Simulation summary

r²SCAN predicts that LiLu(CO3)2 (R-3) has a shortest C–O bond length of 1.29 angstrom, a shortest Li–O bond length of 2.17 angstrom and a shortest Lu–O bond length of 2.23 angstrom.
r²SCAN+U gives Cr2LaMo2O12Sr3 (Pm, #6) an occupation n_4d per Mo atom of 3.7, a band center ε_4d − E_VBM of occupied Mo states of -4.80 eV, an occupation n_2p per O atom of 5.0 and a band center ε_2p − E_VBM of occupied O states of -4.12 eV.
r²SCAN gives IrPdPt (P3m1) an average Bader charge of Ir of 0.03 e, an average Bader charge of Pd of 0.06 e and an average Bader charge of Pt of -0.10 e.
r²SCAN predicts that Fe4LaO12Sr3 (Im-3m, #229) has a mean Fe spin moment together with the spin it induces in its surroundings of 4.06 μ_B.
r²SCAN predicts that CoPt5Zn4 (P4/mmm, #123) has a plasma frequency ω_p of 6.33 eV, an RMS Fermi velocity of 8.50 ×10⁵ m/s, a ρλ of 11.7 ×10⁻¹⁶ Ω m², a smallest principal plasma frequency of 6.31 eV, a largest intraband plasma frequency of 6.34 eV and an electrical resistivity times electron mean free path (ρ·λ) for transport along the best axis of 11.1 ×10⁻¹⁶ Ω m².
r²SCAN gives plutonium trichloride (PuCl3) (P63/m, #176) a shortest Pu–Cl bond length of 2.90 angstrom.
r²SCAN gives F3Li2Rb (I4/mmm, #139) a shortest Li–F bond length of 1.88 angstrom and a shortest Rb–F bond length of 2.73 angstrom.
r²SCAN+rVV10 predicts that Bi5Ca2Sn (Imm2, #44) has a density of states at the Fermi level with spin-orbit coupling of 0.45 per eV per atom.
r²SCAN shifted to the HSE06 gap predicts that CaGe2O7Zr (C2, #5) has a n(589 nm) at 14° from c of 1.80, a refractive index for 589 nm light polarised parallel to the b-axis of 1.83 and a n (λ = 589 nm, E at 26° to a) of 1.83.
r²SCAN predicts that ordered Hf0.75Ti0.25N (R-3m, #166) has a titanium electric field gradient (V_zz) of 0.10 ×10²¹ V/m², an EFG asymmetry (Ti) of 0.00, an absolute value of eQV_zz/h at the titanium nucleus of 0.585 MHz and a Ti NQR frequency ν_NQR (highest line) of 0.125 MHz.
r²SCAN+rVV10 predicts that LiNaPo (P4/nmm, #129) has an electron band mass of 0.16 m_e.
r²SCAN+U predicts that As2CuO8Pb2 (C2/m, #12) has a magnetization M of 0.0 μ_B/atom.